First-principles data

crystal; system; method; remark; core-level W 4f7/2 binding energy (from the Fermi level, calibrated to one measured line) [eV]; core-level W 4f7/2 binding-energy shift (relative to the substrate's own line) [eV]; initial-state part of the W 4f7/2 shift (relative to the substrate's own line) [eV]; final-state (screening) part of the W 4f7/2 shift (relative to the substrate's own line) [eV]
pristine W(110); "W atom (in ClOW; bonded to O and Cl, and to 3 W of the surface) of reacted WOCl4 (split into ClOW (on W) and 3 × Cl (on W)), coverage 0.88 per nm²"; r2SCAN ΔSCF on r2SCAN+rVV10 geometries; "its lab check passed, but had no case like this; other products may be lower; less sure for a transition metal in a compound"; 31.54; 0.15; 0.28; -0.13